{"compound": "interstitial oxygen in amorphous indium zinc oxide (In:Zn = 5:1)", "system": "at a site where it rests at charge 0 as a peroxide ion, with O bonded to Zn at 1.98 Å, Zn at 2.05 Å, In at 2.22 Å, and O bonded to Zn at 2.01 Å, In at 2.42 Å, In at 2.44 Å", "method": "HSE06 (relaxed in HSE06)", "remark": "a learned potential made the glass; not checked against measurements, and a related check on crystals missed; one site in one model; includes a lasting rearrangement of the glass; a lower form of another sort isn't counted", "transition level below conduction band (-1/-2) [eV]": 1.05, "transition level above valence band (-1/-2) [eV]": 0.91}
{"compound": "nitrogen incorporated in place of oxygen in an amorphous In-Zn-O network (In-to-Zn ratio of 1 to 5)", "system": "O site, d(O–Zn) = 2.08, 2.08 Å and d(O–In) = 2.20, 2.31 Å in the pristine structure", "method": "DD-PBE0", "remark": "a learned potential made the glass; not checked against measurements, and a related check on crystals missed; one site in one model; includes a lasting rearrangement of the glass", "transition level below conduction band (+1/-1) [eV]": 0.93}